DFT results

Q: What does r2SCAN give for neutral V_{Ca} in CaZn4Si3 in P4/mmm (simulation box of 32 atoms)?
A: The density of states within about 0.4 eV of the Fermi energy is 0.208 states/eV per atom.

Task: estimate the HSE06 result for BaSiTe3 in P-1.
Answer: calculated VBM–CBM gap 1.79 eV

Task: estimate the r2SCAN+rVV10 result for SnAs2Te4 in C2/m.
Answer: V/N 29.2 Å^3/atom

Task: estimate the r2SCAN+SOC result for Na_{Pb} in PbO2 in Pnma (sublattice concentration 1/8) (remark: doubtful: it includes the strain energy of another functional's geometry).
Answer: substitution energy E_sub 4.30 eV

Task: estimate the HSE06 result for Al_{Ge} (site 2 of 2) in ordered Sn0.25Ge0.75O2 in C2 (sublattice concentration 1/6).
Answer: a 7.294 Å, lattice constant b 7.567 Å, lattice parameter c 7.460 Å, ⟨dNN⟩ (dopant site, 4-fold coordination) 1.743 Å and ΔV_atom/V_atom 3.358 %

Q: What does PBEsol give for Ta4CoNi in Cmme?
A: The V/N is 15.1 Å^3/atom.

Q: What does r2SCAN give for neutral Pt_{i} in Pt7PdGe2Si6 in Pm (supercell size: 32 atoms, reference: pure elements)?
A: The formation energy E_f is 1.25 eV.

Task: estimate the LDA result for a sheet of InAlS3 in C2/m (2 layers).
Answer: electron affinity χ 5.30 eV